{"compound": "lithium cobalt oxide Li2Co3O6", "space_group": "Cc", "method": "Boltzmann equation in r2SCAN+U+rVV10", "remark": "without scattering by spins", "smallest principal value of the lattice thermal conductivity tensor at room temperature from the Boltzmann transport equation with r²SCAN+U [W m⁻¹ K⁻¹]": 3.25, "ratio of maximum to minimum directional lattice thermal conductivity at room temperature from the Boltzmann transport equation with r2SCAN+U": 5.65, "average κL at room temperature (r2SCAN+U+vdW) [W m⁻¹ K⁻¹]": 13.2}
{"compound": "orthorhombic Ni3(AsO4)2", "method": "Boltzmann equation in r2SCAN+U+rVV10", "remark": "without scattering by spins", "smallest principal value of the lattice thermal conductivity tensor at room temperature from the Boltzmann transport equation with r²SCAN+U [W m⁻¹ K⁻¹]": 14.42, "ratio of maximum to minimum directional lattice thermal conductivity at room temperature from the Boltzmann transport equation with r2SCAN+U": 1.27, "average κL at room temperature (r2SCAN+U+vdW) [W m⁻¹ K⁻¹]": 16.46}
{"compound": "indium vanadium oxide In2V2O7", "space_group": "C2/m", "method": "Boltzmann equation in r2SCAN+U+rVV10", "remark": "without scattering by spins", "smallest principal value of the lattice thermal conductivity tensor at room temperature from the Boltzmann transport equation with r²SCAN+U [W m⁻¹ K⁻¹]": 4.54, "ratio of maximum to minimum directional lattice thermal conductivity at room temperature from the Boltzmann transport equation with r2SCAN+U": 1.11, "average lattice thermal conductivity at room temperature from the Boltzmann transport equation with r2SCAN+U [W m⁻¹ K⁻¹]": 4.78, "orientationally averaged lattice contribution to the thermal conductivity for a crystallite size of 50 nm at room temperature (vdW-corrected r2SCAN+U) [W m⁻¹ K⁻¹]": 3}
{"compound": "TiCl2F", "space_group": "Immm", "method": "Boltzmann equation in r2SCAN+U+rVV10", "remark": "without scattering by spins", "smallest principal value of the lattice thermal conductivity tensor at room temperature from the Boltzmann transport equation with r²SCAN+U [W m⁻¹ K⁻¹]": 1.07, "ratio of maximum to minimum directional lattice thermal conductivity at room temperature from the Boltzmann transport equation with r2SCAN+U": 11.30, "average lattice thermal conductivity at room temperature from the Boltzmann transport equation with r2SCAN+U [W m⁻¹ K⁻¹]": 7.98, "orientationally averaged lattice contribution to the thermal conductivity for a crystallite size of 20 nm at room temperature (vdW-corrected r2SCAN+U) [W m⁻¹ K⁻¹]": 4.46}